When CeRuPO(100) [P4/nmm] (6.0 Å thin film) is calculated with GGA-PBEsol, the mean distance to the nearest neighbour is 2.254 Å, the distance between the film's outermost nuclei is 4.034 Å and the shortest distance between two atoms is 2.219 Å.
We ran GGA-PBE on Pb5Sn2S4Se3 [Imm2] and found that its formation energy is -0.53 eV/atom.
When a slab cut parallel to the (110) plane of YCu (thickness ~7 Å, Zn replacing the outermost Y atoms) is calculated with GGA-PBEsol, the density of states within about 0.2 eV of the Fermi level is 0.631 states/eV per atom.
We ran GGA-PBEsol on W3MoSe4Te2S2 [Pm] and found that its electron effective mass is 0.53 m_e.
When a slab cut parallel to the (110) plane of GaAs (thickness ~8 Å, P replacing the outermost As atoms) is calculated with GGA-PBEsol, the electron affinity is 4.17 eV.
When an ultrathin sheet of NiO8Cl2 [R-3] (1L) is calculated with rev-vdW-DF2, the mean distance to the nearest neighbour is 1.512 Å, the height between the outermost atoms is 6.361 Å and the lattice constant a is 4.704 Å.
When Ga4AlAsPSb3 [P1] is calculated with PET-MAD-S 1.6+D3(BJ) (machine-learned potential), the shear modulus (Hill average) is 35.91 GPa, the Young's modulus (Hill average) is 89.78 GPa, the highest zone-centre vibration of the computed cell is 380.7 cm⁻¹ and the energy of mixing from Ga4AlAs2Sb3 and Ga4AlP2Sb3 in the Cm structure is -0.152 meV/atom.
We ran GGA-PBEsol on ordered PbS0.5Se0.5(11-20) [R-3m] (4.2 Å thin film) and found that its electron affinity is 3.19 eV.
We ran GGA-PBEsol on a neutral Mo vacancy (next to 6 N) in Nb2Mo2CN3 [P3m1] (32-atom cell) and found that its density of states within about 0.4 eV of the Fermi level is 0.363 states/eV per atom.
When a (0001) film of Bi (about 8 Å thick, with Sb for the outermost Bi) is calculated with GGA-PBE, the calculated band gap is 0.00 eV.
When an ultrathin sheet of ordered InTe0.5Se0.25S0.25 [Cm] (2 ML) is calculated with LDA (remark: doubtful), the ionization potential is 5.04 eV.
When the (11-20) surface of K4HgP2 [R-3m] (11.2 Å film) is calculated with HSE06@PBE, the calculated band gap is 1.22 eV.
When ordered Mg0.5Hg0.5I2 [P21/m] is calculated with PBE+D3(BJ), the lattice constant a is 8.662 Å, the lattice constant b is 4.355 Å and the lattice constant c is 13.36 Å.
We ran r²SCAN on a neutral O vacancy (site 2 of 10) in YScSiO5 [C2] (32-atom supercell) and found that its mean outward shift of the defect site's first shell of neighbours is 0.025 Å and its largest shift of a host atom is 0.067 Å.
When the (11-20) surface of ilmenite-type MgGeO3 [R-3] (4.9 Å film) is calculated with LDA, the ionization potential is 7.16 eV.
When ZrCl4 [P2/c] is calculated with PET-OMat-S+D3(BJ) (machine-learned potential), the formation energy is -2.11 eV/atom. When it is measured, the formation enthalpy is -982 kJ/mol (298 K).
When an ultrathin sheet of H2FeO2 [P-3m1] (1L) is calculated with vdW-DF, the ionization potential is 1.74 eV.
We ran GGA-PBE on a neutral native Ca interstitial in SrCa6Pb [P4/mmm] (32-atom supercell) and found that its density of states within about 0.4 eV of the Fermi level is 0.876 states/eV per atom.
We ran GGA-PBEsol on TiVGe2Si2(110) [F222] (8.4 Å thin film) and found that its work function is 4.18 eV.
We ran LDA on an ultrathin sheet of MoReSe4 [Cm] (1L) and found that its density of states within about 0.2 eV of the Fermi level is 0.437 states/eV per atom.
When an ultrathin sheet of litharge (PbO) (1L) is calculated with LDA, the ionization potential is 4.93 eV.
When an ultrathin sheet of ordered InSe0.5S0.5 [P63mc] (1L) is calculated with HSE06@PBE, the calculated band gap is 2.46 eV.
We ran HSE06@PBE on w-BN(10-10) (11.1 Å thin film) and found that its electron affinity is 1.98 eV. In the lab, BN (cubic, F-43m) shows an electron affinity of -0.3 eV.
When rutile GeO2(100) [P42/mnm] (6.7 Å thin film) is calculated with WC (remark: doubtful: it includes the strain energy of another functional's geometry), the surface energy is 1.01 J/m2.